We ran DFT-r2SCAN on a (103)-oriented surface of UCo2B2 [I4/mmm, #139] and found that its work function is 3.3 eV. We ran r2SCAN+rVV10 on Y2W5O2 [I4/mmm, #139] and found that its atomic volume is 15 Å^3/atom. We ran DFT-r2SCAN on CsScO2 [P63/mmc] and found that its bulk modulus is 103 GPa. We ran DFT-r2SCAN on TaMoO4 [Cmmm, #65] and found that its largest local moment is 1.57 μB, its saturation magnetization is 0.00 T and its magnetic energy difference ΔE = E_other − EFM (lowest-energy other order) is -146 meV per magnetic atom. When Tl3InTiGeO10 [Pm] is calculated with DFT-HSE06, the computed minimum vertical gap between the valence and conduction bands is 1.99 eV, the computed band gap with SOC is 1.85 eV, the theoretical density is 8.56 g cm⁻³ and the energy relative to competing phases is 24 meV atom⁻¹. When Sb incorporated on the Te sublattice (Sb_Te) in AlTeI [Pnma, #62] is calculated with r2SCAN+rVV10, against HSE06's band edges, the donor ionization energy ΔED from the conduction band edge is 2.69 eV, the energy of the defect's acceptor level (E_VBM = 0) is 1.13 eV and the energy separation between the deepest defect level and the nearest band edge is 1.13 eV. We ran DFT-r2SCAN on Ba6Sr21O26 [I4mm, #107] and found that its modulus of rigidity is 49 GPa and its Young's modulus of elasticity is 123 GPa. We ran DFT-r2SCAN on Hf2GeSiO8 [P-1, #2] and found that its theoretical density is 8.08 g cm⁻³, its energy relative to competing phases is 43 meV atom⁻¹ and its cohesive energy Ec is 6.76 eV per atom.